First-principles data

GGA-PBEsol run on nickel diselenide (Pa-3, cubic), neutral nickel vacancy, calculated in a cell of 24 atoms finished: average outward movement of the atoms coordinating the defect site = 0.021 Å, largest host-atom relaxation distance = 0.077 Å
GGA-PBEsol run on Ge3SiO8 (P2), neutral Si-on-Ge antisite (site 3 of 3), 24-atom cell finished: average outward movement of the atoms coordinating the defect site = -0.071 Å, largest host-atom relaxation distance = 0.084 Å
GGA-PBEsol run on iron cobalt boride FeCoB (Ima2, orthorhombic), neutral iron vacancy, +1.5% biaxial strain in the (001) plane ({100} in the parent tetragonal cell), 24-atom supercell finished: average outward movement of the atoms coordinating the defect site = -0.030 Å, largest host-atom relaxation distance = 0.090 Å
r2SCAN+D3(BJ) run on Bi4Se3Te3 (Cm), neutral Te-on-Bi antisite (site 3 of 4), 30-atom cell finished: average outward movement of the atoms coordinating the defect site = -0.006 Å, largest host-atom relaxation distance = 0.189 Å
r2SCAN meta-GGA run on magnesium mercury zinc oxide Mg₂HgZnO₄ (Amm2, orthorhombic), neutral magnesium vacancy, calculated in a cell of 32 atoms finished: average outward movement of the atoms coordinating the defect site = 0.242 Å, largest host-atom relaxation distance = 0.507 Å
GGA-PBE run on gallium aluminum nitride GaAl₃N₄ (Pm, monoclinic), neutral gallium vacancy, calculated in a cell of 32 atoms finished: average outward movement of the atoms coordinating the defect site = 0.158 Å, largest host-atom relaxation distance = 0.175 Å
GGA-PBEsol run on HfZrO4 (Pc), neutral O vacancy (site 4 of 4), 24-atom cell finished: average outward movement of the atoms coordinating the defect site = -0.004 Å, largest host-atom relaxation distance = 0.070 Å
GGA-PBEsol run on barium lanthanum copper oxide Ba₂LaCu₃O₆ (P4/mmm, tetragonal), neutral barium vacancy, calculated in a cell of 24 atoms finished: average outward movement of the atoms coordinating the defect site = 0.012 Å, largest host-atom relaxation distance = 0.286 Å
DFT-LDA run on GaAlB2N4 (P3m1), neutral Al-on-B antisite (4-fold site), 32-atom cell finished: average outward movement of the atoms coordinating the defect site = 0.165 Å, largest host-atom relaxation distance = 0.172 Å
PBE+D3(BJ) run on Al₂SeS (P-6m2, hexagonal), neutral aluminum antisite on the sulfur site, calculated in a cell of 72 atoms finished: average outward movement of the atoms coordinating the defect site = 0.390 Å, largest host-atom relaxation distance = 0.490 Å
r2SCAN meta-GGA run on Nb₂CN (Imm2, orthorhombic), neutral nitrogen vacancy, calculated in a cell of 32 atoms finished: average outward movement of the atoms coordinating the defect site = 0.046 Å, largest host-atom relaxation distance = 0.050 Å
GGA-PBEsol run on Ga2AsP (P3m1), neutral P-on-As antisite (site 1 of 3), 36-atom cell finished: average outward movement of the atoms coordinating the defect site = -0.066 Å, largest host-atom relaxation distance = 0.067 Å